Computed values

With vdW-DF3-opt2, we obtain for Sn6GeSi5 [P3m1] (+1.5% biaxial strain parallel to (11-20)) a calculated band gap of 0.00 eV.
Calculations on CoPtNi6 [P-6m2] with r2SCAN+rVV10 yield a net magnetic moment μ of 0.86 μB per atom.
Calculations on Cs2CdF4 [I4/mmm] with HSE06 yield an atomic volume of 21.6 Å3/atom.
Calculations on Sc2SbAs [R-3m] with MACE-MPA-0 (machine-learned potential) yield a lowest optical-branch frequency at the BZ center (negative for an imaginary mode) of 128.4 1/cm.
With r2SCAN, we obtain for Ti3V3MoCo [R-3] an atomic volume of 14.3 Å3/atom.
Calculations on TaMo2S3Se3 [Cm] (+1.5% biaxial strain parallel to (001)) with r2SCAN+D3(BJ) yield a longest Ta–neighbour distance in the first coordination sphere of 2.582 angstrom and a perpendicular strain ε⊥ along the (001) normal of -0.480 %.
Calculations on Pt5Rh2Al7 [Cmmm] with BEEF-vdW yield an electronic DOS in a window of about ±0.4 eV centered on the Fermi energy of 0.422 states/eV per atom.
Calculations on CdBi2S4 [R-3m] with r2SCAN+D4 yield an effective mass of electrons of 0.24 m_0.
Calculations on Sr2La2ZnW2O12 [R-3] with CHGNet 0.3.0 (machine-learned potential) yield a lowest optical-branch frequency at the BZ center (negative for an imaginary mode) of 66.52 1/cm.
Calculations on PbLaAgSe3 [P21/m] with r2SCAN yield an atomic volume of 28.3 Å3/atom.
With SevenNet-0 (machine-learned potential), we obtain for Ni4CoAl5 [P4/mmm] a VRH shear modulus G of 44.77 GPa, a polycrystalline Young's modulus (Hill) of 123.6 GPa, a c11 of 198.4 GPa, a c12 of 157.6 GPa, a c13 of 158.7 GPa and a c33 of 204.0 GPa.
Calculations on Ba4P2S [Fd-3m] with PET-OMAD-S (machine-learned potential) (remark: without LO-TO splitting) yield an ω_max(Γ) of 234 1/cm.